Simulation summary

ωB97M(2)//PBE0-D3(BJ) gives the gas-phase reaction TiI4 + NH3 → TiI3(NH2) + HI (remark: not checked against measurements) a reaction enthalpy ΔH$_r$ at T = 298 K of 76.0 kJ mol⁻¹.
ωB97M(2)//PBE0-D3(BJ) gives the gas-phase reaction Sc(NiPr2)3 → ScH(NiPr2)2 + iPrN=CMe2 (remark: not checked against measurements) a reaction enthalpy ΔH$_r$ at T = 298 K of 175.6 kJ mol⁻¹.
ωB97M(2)//PBE0-D3(BJ) gives the gas-phase reaction BiH2I → BiH + HI (remark: not checked against measurements; spin-orbit coupling is treated only roughly) a reaction enthalpy ΔH$_r$ at T = 298 K of 107.0 kJ mol⁻¹.
PW6B95-D3(BJ)//ωB97X-D3(BJ) gives the gas-phase reaction of PtCl2(CO)2 with HI giving the oxidative-addition product PtHCl2I(CO)2 (remark: the same calculation in ωB97M-V missed its lab check on transition metals' reaction enthalpies) an enthalpy change of the reaction at 298 K of 79.7 kJ mol⁻¹.
r2SCAN-D4//ωB97X-D3(BJ) predicts that the gas-phase reaction of TiI4 with (CH3)3CNH2 to form Ti((CH3)3CNH)I3 by proton transfer and HI elimination (remark: the same calculation in ωB97M-V missed its lab check on transition metals' reaction enthalpies) has an enthalpy change of the reaction at 298 K of 33.8 kJ mol⁻¹.
ωB97M-V//PBE0-D3(BJ) gives the gas-phase reaction Ru(Me-amd)2(CO)2 → Ru(Me-amd)(CH3)(CO)2 + CH3NCNCH3 (Me-amd: N,N'-dimethylacetamidinate) (remark: not checked against measurements) a reaction enthalpy Δ$_r$H at T = 298 K of 210.5 kJ mol⁻¹.
rev-vdW-DF2//PBE0-D3(BJ) predicts that the gas-phase reaction Al(C2H5)3 → Al(C2H5)2 + C2H5 (remark: not checked against measurements) has a reaction enthalpy Δ$_r$H at T = 298 K of 297.7 kJ mol⁻¹.
PBE0-D3(BJ)//ωB97X-D3(BJ) predicts that the gas-phase reaction between MoO$_2$Br$_2$ and SiH$_2$Cl$_2$ yielding the addition product MoO(SiH$_2$ClO)Br$_2$Cl (remark: not checked against measurements) has an enthalpy change of the reaction at 298 K of -20.3 kJ mol⁻¹.
r2SCAN-D4//ωB97X-D3(BJ) gives the gas-phase ligand exchange MoBr4 + Al(CH3)2Cl → MoBr3Cl + Al(CH3)2Br (remark: not checked against measurements) an enthalpy change of the reaction at 298 K of 8.0 kJ mol⁻¹.
PBE0-D3(BJ) predicts that the gas-phase reaction SiH3(iBu) → SiH4 + Me2C=CH2 (remark: not checked against measurements) has a reaction enthalpy ΔH$_r$ at T = 298 K of 111.5 kJ mol⁻¹ and a ΔS of reaction at T = 298 K and p = 1 bar of 136 J/(mol K).
r2SCAN-D4//PBE0-D3(BJ) gives the gas-phase reaction TiEt4 + H2O → TiEt3(OH) + C2H6 (remark: not checked against measurements) a reaction enthalpy ΔH$_r$ at T = 298 K of -184.7 kJ mol⁻¹.
r2SCAN-D4//ωB97X-D3(BJ) predicts that the gas-phase ligand exchange ZrCl4 + Al(CH3)3 → Zr(CH3)Cl3 + Al(CH3)2Cl (remark: not checked against measurements) has an enthalpy change of the reaction at 298 K of 13.8 kJ mol⁻¹.
PW6B95-D3(BJ)//ωB97X-D3(BJ) gives the formation of MoO$_2$(SiBrCl$_2$)Br from MoO$_2$Br$_2$ and SiCl$_2$ via gas-phase insertion (remark: the same calculation in ωB97M-V missed its lab check on transition metals' reaction enthalpies; a species has a lower, rearranged form) an enthalpy change of the reaction at 298 K of -106.9 kJ mol⁻¹.
PBE0-D3(BJ) gives the gas-phase reaction cyclo[C(CH2CH3)(SiI3)CHCHCHCH] → cyclo[C(CHCH3)CHCHCHCH] + SiHI3 (remark: not checked against measurements) a reaction enthalpy Δ$_r$H at T = 298 K of 130.3 kJ mol⁻¹ and a molar reaction entropy at 298 K, 1 bar of 188 J/(mol K).
r2SCAN-D4//PBE0-D3(BJ) predicts that the gas-phase reaction Co(iPr-dad)2 → Co(CH3CH(CH3)NCHCHNH)(iPr-dad) + CH3CHCH2 (iPr-dad: 1,4-diisopropyl-1,4-diazabutadiene) (remark: not checked against measurements) has a reaction enthalpy Δ$_r$H at T = 298 K of 87.7 kJ mol⁻¹.
PBE0-D3(BJ) predicts that the gas-phase reaction Co(acac)2 → Co(acac) + acac (acac: acetylacetonate) (remark: not checked against measurements) has a reaction enthalpy Δ$_r$H at T = 298 K of 443.5 kJ mol⁻¹ and a molar reaction entropy at 298 K, 1 bar of 212 J/(mol K).
PBE0-D3(BJ)//ωB97X-D3(BJ) gives the exchange reaction TiCl$_4$(g) + SiH$_2$I$_2$(g) → TiCl$_3$I(g) + SiH$_2$ClI(g) (remark: not checked against measurements) an enthalpy change of the reaction at 298 K of -1.6 kJ mol⁻¹.
ωB97M-V//PBE0-D3(BJ) predicts that the gas-phase reaction Ir(C5Me5)(CO)2 + H2 → IrH(CO)2 + C5Me5H (remark: not checked against measurements) has a reaction enthalpy ΔH$_r$ at T = 298 K of 220.0 kJ mol⁻¹, a G(products) − G(reactants) at 298 K and 1 bar of 196 kJ mol⁻¹, a G(products) − G(reactants) at 500 K and 1 bar of 180 kJ mol⁻¹ and a G(products) − G(reactants) at 700 K and 1 bar of 165 kJ mol⁻¹.
ωB97M(2)//PBE0-D3(BJ) predicts that the gas-phase reaction ZrCl3(OiPr) → ZrHCl3 + Me2CO (remark: not checked against measurements) has a reaction enthalpy ΔH$_r$ at T = 298 K of 264.5 kJ mol⁻¹.
ωB97M-V//ωB97X-D3(BJ) gives the gas-phase conversion of Ga(CH$_3$)$_3$ to Ga(CH$_3$)$_2$Cl via protonolysis by HCl with release of CH$_4$ an enthalpy change of the reaction at 298 K of -151.1 kJ mol⁻¹, a Gibbs free energy of reaction at 100 °C and 1 bar of -148.9 kJ mol⁻¹, a Gibbs free energy of reaction at 200 °C and 1 bar of -148.4 kJ mol⁻¹, a Gibbs free energy of reaction at 300 °C and 1 bar of -147.7 kJ mol⁻¹ and a Gibbs free energy of reaction at 400 °C and 1 bar of -146.8 kJ mol⁻¹.
ωB97M-V//ωB97X-D3(BJ) predicts that the gas-phase addition WOF4 + SiH4 → W(SiH3)(OH)F4 (remark: not checked against measurements) has an enthalpy change of the reaction at 298 K of 108.2 kJ mol⁻¹, a Gibbs free energy of reaction at 100 °C and 1 bar of 153.5 kJ mol⁻¹, a Gibbs free energy of reaction at 200 °C and 1 bar of 165.8 kJ mol⁻¹, a Gibbs free energy of reaction at 300 °C and 1 bar of 177.9 kJ mol⁻¹ and a Gibbs free energy of reaction at 400 °C and 1 bar of 189.8 kJ mol⁻¹.
ωB97M-V//ωB97X-D3(BJ) predicts that the exchange reaction SiH(CH$_3$)$_3$(g) + Si$_2$H$_6$(g) → SiH$_2$(CH$_3$)$_2$(g) + CH$_3$SiH$_2$SiH$_3$(g) (remark: not checked against measurements) has an enthalpy change of the reaction at 298 K of 6.2 kJ mol⁻¹, a Gibbs free energy of reaction at 100 °C and 1 bar of -0.6 kJ mol⁻¹, a Gibbs free energy of reaction at 200 °C and 1 bar of -2.1 kJ mol⁻¹, a Gibbs free energy of reaction at 300 °C and 1 bar of -3.7 kJ mol⁻¹ and a Gibbs free energy of reaction at 400 °C and 1 bar of -5.1 kJ mol⁻¹.
PW6B95-D3(BJ)//ωB97X-D3(BJ) gives the gas-phase oxidative addition Ir(EtCp) + HI → IrH(EtCp)I (remark: the same calculation in ωB97M-V missed its lab check on transition metals' reaction enthalpies; strong spin-orbit coupling is left out) an enthalpy change of the reaction at 298 K of -383.7 kJ mol⁻¹.
PBE0-D3(BJ) gives the gas-phase reaction Al(CH3CH(CH2)CH3)2(dmap) → Al(CH3CH(CH2)CH3)(dmap) + CH3CH(CH2)CH3 (dmap: 1-dimethylamino-2-propoxide) (remark: not checked against measurements) a reaction enthalpy Δ$_r$H at T = 298 K of 329.5 kJ mol⁻¹ and a molar reaction entropy at 298 K, 1 bar of 213 J/(mol K).
ωB97M(2)//PBE0-D3(BJ) predicts that the gas-phase reaction Zr(NHEt)(NMe2)3 → Zr(NH2)(NMe2)3 + C2H4 (remark: not checked against measurements) has a reaction enthalpy ΔH$_r$ at T = 298 K of 68.6 kJ mol⁻¹.
r2SCAN-D4//PBE0-D3(BJ) predicts that the gas-phase reaction SiH3(CH2Ph) → SiH2 + toluene has a reaction enthalpy ΔH$_r$ at T = 298 K of 245.2 kJ mol⁻¹.
optB88-vdW//PBE0-D3(BJ) gives the gas-phase reaction Ti(CH3)2Cp2 → Ti(CH3)Cp2 + CH3 a reaction enthalpy Δ$_r$H at T = 298 K of 195.6 kJ mol⁻¹.
r2SCAN-D4//PBE0-D3(BJ) gives the gas-phase reaction Nb(NEtMe)5 + NH3 → Nb(NH2)(NEtMe)4 + HNEtMe (remark: not checked against measurements) a reaction enthalpy ΔH$_r$ at T = 298 K of -2.4 kJ mol⁻¹.
CCSD(T)//PBE0-D3(BJ) gives the gas-phase reaction BiH2(NHMe) → BiH + MeNH2 (remark: not checked against measurements; spin-orbit coupling is treated only roughly) a reaction enthalpy ΔH$_r$ at T = 298 K of -20.7 kJ mol⁻¹.
ωB97M-V//ωB97X-D3(BJ) gives the gas-phase protolysis Cu(hfac)(vtms) + HCl → Cu(vtms)Cl + Hhfac (Hhfac: hexafluoroacetylacetone (enol), hfac: hexafluoroacetylacetonate, vtms: vinyltrimethylsilane, SiC5H12) (remark: this method missed its lab check on transition metals' reaction enthalpies) an enthalpy change of the reaction at 298 K of 16.7 kJ mol⁻¹, a Gibbs free energy of reaction at 100 °C and 1 bar of -2.9 kJ mol⁻¹, a Gibbs free energy of reaction at 200 °C and 1 bar of -8.5 kJ mol⁻¹, a Gibbs free energy of reaction at 300 °C and 1 bar of -14.0 kJ mol⁻¹ and a Gibbs free energy of reaction at 400 °C and 1 bar of -19.5 kJ mol⁻¹.
PBE0-D3(BJ) gives the gas-phase reaction InH2(NEt2) → InH + HNEt2 (remark: not checked against measurements) a reaction enthalpy ΔH$_r$ at T = 298 K of 17.5 kJ mol⁻¹ and a ΔS of reaction at T = 298 K and p = 1 bar of 137 J/(mol K).
CCSD(T)//PBE0-D3(BJ) predicts that the gas-phase reaction CH3CH2OH → CH3CHOH + H (remark: not checked against measurements) has a reaction enthalpy Δ$_r$H at T = 298 K of 396.3 kJ mol⁻¹.